| Crystal | Symmetry | Theory | Result | expt. |
|---|---|---|---|---|
| FeSi-type osmium monosilicide | P2$_{1}$3, no. 198 | HSE06 | computed band gap 1.14 eV | band gap 0.34 eV (direct) |
| UCl4F | I4/m | r²SCAN+rVV10 | mean electron mass 24.00 electron masses | - |
| CaAg4F6 | P1 | r2SCAN | bulk over shear modulus 7.60; longitudinal sound speed 3.63 km/s; transverse sound speed 1.21 km/s; mean sound speed 1.38 km/s; Debye temperature 169 K; minimum lattice thermal conductivity 0.57 W/(m K) | - |
| monoclinic Ho$_{2}$NBrCl$_{2}$ | C2/m, no. 12 | r²SCAN+rVV10 | electron density of states mass 1.1 m_e; effective density of conduction states at 300 K 3.1e+19 per cm³; distance to the next conduction band 1.50 eV; hole mass 2.6 m_e; hole density of states mass 8.1 m_e; effective density of valence states at 300 K 5.8e+20 per cm³ | - |
| Li2NpCl6 | P42/mnm | r²SCAN shifted to the HSE06 gap | refractive index at long wavelengths 1.77; electronic permittivity 3.14; refractive index at 589 nm 1.80; birefringence at long wavelengths 0.029; birefringence at 589 nm 0.031; Abbe number 32 | - |
| Y6P5Se | C2/m | r2SCAN | mean interband ε2 from 800 to 2500 nm 0.11 | - |
| CaMg4Ga | Pmma | r2SCAN | energy of formation -0.16 eV per atom | - |
| monoclinic SrAg$_{2}$FeF$_{8}$ | P2/m, no. 10 | r²SCAN+U | bulk over shear modulus 2.39; longitudinal sound speed 3.64 km/s; transverse sound speed 1.89 km/s; mean sound speed 2.11 km/s; Debye temperature 259 K; minimum lattice thermal conductivity 0.70 W/(m K) | - |